Within r²SCAN, Ca2ScO3 (Immm) (remark: the crystal is unstable) is found to have a −ΔE for reaction with Mg(s) of 0.75 eV per Mg atom.
the rhombohedral cadmium cyanamide (01-12)/tetragonal Ba4As2O(001) interface, fit 2 was studied in r2SCAN+rVV10 with HSE06 band edges, where its ΔEv (CdCN2 relative to Ba4As2O) equals -0.809 eV and its ΔEc (CdCN2 relative to Ba4As2O) equals 1.66 eV.
the monoclinic gallium oxide (100)/titanium dioxide (100) (P42/mnm) interface was studied in r2SCAN+rVV10 with HSE06 band edges, where its ΔEv (Ga2O3 relative to TiO2) equals -0.496 eV and its ΔEc (Ga2O3 relative to TiO2) equals 0.297 eV.
cubic NiMnSb(100) on a cubic rubidium hydride (100) substrate was studied in r2SCAN+rVV10, where its minimum interfacial distance equals 1.60 Å and its interfacial dipole shift equals 2.59 eV.
Within r2SCAN+rVV10, cubic aluminum phosphide (100) on a pyrochlore lanthanum stannate (100) substrate is found to have a minimum interfacial distance of 1.80 Å.
Within r2SCAN+rVV10, Fm-3m Ir2P(111) on R-3c Ti2O3(0001), fit 2 is found to have an interfacial work of separation of 2.54 J/m^2 and a minimum interfacial distance of 2.27 Å.
NbW on amorphous HfSiO4 was studied in r²SCAN (remark: a learned potential made the glass), where its work function Φ of the detached electrode equals 3.71 eV and its rigid work of separation equals 2.17 J/m^2.
Within r2SCAN+rVV10 with HSE06 band edges, the anticotunnite cesium sulfide (100)/hexagonal zinc oxide (11-20) interface is found to have a ΔEv (Cs2S relative to ZnO) of 1.77 eV and a ΔEc (Cs2S relative to ZnO) of 2.47 eV.
cubic LaZn(110) on a monoclinic HZO(10-2) [ferroelectric hafnia (210)] substrate was studied in r2SCAN+rVV10, where its minimum interfacial distance equals 2.42 Å and its interfacial dipole shift equals 0.0570 eV.
Within r2SCAN+rVV10, the 2D heterostructure aluminum oxychloride/indium monoselenide is found to have a binding energy Eb of 10.2 meV/Å², an interlayer distance of 3.46 Å and a dipole-induced potential step at the interface of -0.0871 eV.
calcium-ferrite-type CaGa2O4 (Pnma) was studied in r²SCAN, where its calculated density equals 5.63 g/cm^3, its energy relative to competing phases equals 8 meV atom⁻¹ and its cohesive energy per atom equals 5.18 eV/atom.
Within r2SCAN+rVV10 with HSE06 band edges, the cubic barium oxide (100)/orthorhombic distrontium germanide (001) interface is found to have a ΔEv (BaO relative to Sr2Ge) of -3.01 eV and a ΔEc (BaO relative to Sr2Ge) of -0.565 eV.
Within r2SCAN+rVV10, P21/m MoTe2(001) on Pm-3m LaMg(110) is found to have an interfacial work of separation of 1.43 J/m^2, a minimum interfacial distance of 2.99 Å and a Φ(MoTe2) − Φ(LaMg) of 1.31 eV.
Cmcm ZrSi2(010) on I4mm BaSrTi2O6(110) [perovskite (100)] was studied in r2SCAN+rVV10 (remark: this method failed a lab check: work of separation), where its interfacial work of separation equals 2.51 J/m^2.
Within r2SCAN+rVV10, P63/mmc Zn(0001) on Fm-3m SrO(100) (remark: this method failed a lab check: work of separation) is found to have an interfacial work of separation of 0.751 J/m^2.
Within the Wannier-Mott model (on r2SCAN's masses and permittivity), double perovskite Ba2InSbO6 (remark: by the Wannier-Mott model) is found to have a computed binding energy of the exciton associated with the optical gap of 0.13 eV.
face-centered cubic silver(100) on top of orthorhombic Sr3Sn2O7(100) was studied in r2SCAN+rVV10 with HSE06 band edges (remark: this method failed a lab check: a barrier's change between two metals on one substrate), where its Ec − EF at the interface equals 1.10 eV and its EF − Ev at the interface equals 3.03 eV.
the rhombohedral boron(01-12)/hafnium oxide (001) (Pbca) interface was studied in r2SCAN+rVV10 with HSE06 band edges, where its ΔEv (B relative to HfO2) equals 3.69 eV and its ΔEc (B relative to HfO2) equals -0.269 eV.
the Hf3Si/amorphous alumina interface was studied in r²SCAN (remark: a learned potential made the glass; this method failed a lab check: effective work function on HfO₂), where its WF_eff equals 3.69 eV.
the tin(100)–TaN-terminated ε-Fe2N-structured ditantalum nitride (10−11) interface was studied in r2SCAN+rVV10, where its interfacial work of separation equals 1.88 J/m^2, its work of adhesion Wad (at most 2γ_metal) equals 1.19 J/m^2, its equilibrium wetting angle θeq equals 0 degrees and its interfacial distance equals 2.08 Å.
Within r²SCAN, Er11Co4Al9 (Cmmm, #65) is found to have a formation energy from the elements of -0.42 eV/atom.
hexagonal dihafnium sulfide (10-10) on an orthorhombic barium magnesium fluoride (010) substrate was studied in r2SCAN+rVV10 (remark: this method failed a lab check: work of separation), where its interfacial work of separation equals 0.507 J/m^2.
orthorhombic AlGaN2(010) [wurtzite (10-10)] on an orthorhombic indium monosulfide (101) substrate was studied in r2SCAN+rVV10, where its interfacial work of separation equals 1.46 J/m^2, its minimum interfacial distance equals 2.23 Å and its interfacial dipole shift equals -0.0164 eV.
Ti8ON7 (Fm-3m, #225) was studied in r²SCAN, where its total magnetic moment per atom equals 0.00 μB per atom.